DFT results

| formula | space group | case | theory | remark | result |
|---|---|---|---|---|---|
| Zr2PbP | P6_3/mmc, no. 194 | - | r2SCAN | - | density of states within about 0.2 eV of the Fermi energy 0.724 states/eV per atom |
| epsilon-Fe2N-type W2C | - | +1.6% uniaxial strain along [0001], other dimensions held | r2SCAN | - | density of states within about 0.2 eV of the Fermi energy 0.569 states/eV per atom; total energy per atom referenced to zero strain 5.116 meV per atom; uniaxial stress (+ tensile, − compressive) 8.250 GPa |
| ErSeI | Pmmn, no. 59 | +1% biaxial strain in the (001) plane, other dimensions held | rVV10 | not the ground state | density of states within about 0.2 eV of the Fermi energy 1.688 states/eV per atom; spin polarization around the Fermi energy -82.59 %; highest spin magnetic moment among all atomic sites 2.765 μ_B; total energy per atom referenced to zero strain 2.347 meV per atom; avg. in-plane stress (+ = tension) 0.683 GPa |
| CuNiSn | P-62m, no. 189 | - | HSE06 | - | density of states within about 0.2 eV of the Fermi energy 0.355 states/eV per atom |
| Cr2FeGa | F-43m | - | PBEsol | doubtful | density of states within about 0.2 eV of the Fermi energy 0.868 states/eV per atom; Fermi velocity averaged over the Fermi surface 1.926 10⁵ m/s; spin polarization around the Fermi energy -78.26 %; Hill-averaged shear modulus GH 89.65 GPa; modulus of elasticity (Hill average) 235.0 GPa; C11 288.2 GPa |
| Ti3NbCu2 | P4/mmm, no. 123 | - | WC+SOC | - | density of states within about 0.2 eV of the Fermi energy 1.465 states/eV per atom |
| IrCo5Ag2 | Amm2, no. 38 | +1% uniaxial strain along [001], other dimensions held | HSE06 | - | density of states within about 0.2 eV of the Fermi energy 0.276 states/eV per atom; spin polarization around the Fermi energy -35.37 %; highest spin magnetic moment among all atomic sites 2.291 μ_B |
| Ba6InBiSb | P-6 | - | r2SCAN | - | density of states within about 0.2 eV of the Fermi energy 0.906 states/eV per atom |
| In3S4 | Cmmm, no. 65 | -1% uniaxial strain along [010] | r2SCAN | - | density of states within about 0.2 eV of the Fermi energy 0.134 states/eV per atom; uniaxial stress (+ tensile, − compressive) -1.037 GPa |
| V4CrIr5 | P4/mmm, no. 123 | - | TM | - | density of states within about 0.2 eV of the Fermi energy 1.056 states/eV per atom |
| Nb7Sn | I4/mmm, no. 139 | - | PBEsol | - | density of states within about 0.2 eV of the Fermi energy 1.171 states/eV per atom |
| AgF2 | Cmce, no. 64 | +1.5% biaxial strain in the (010) plane | HSE06+D3(BJ) | - | density of states within about 0.2 eV of the Fermi energy 0.370 states/eV per atom; total energy per atom referenced to zero strain 2.476 meV per atom; avg. in-plane stress (+ = tension) 1.874 GPa |